Formula & Space group & Method & Formation energy per atom [eV/atom] \\
\hline
BaAgSb & No. 194 & GGA-PBE & -0.80 \\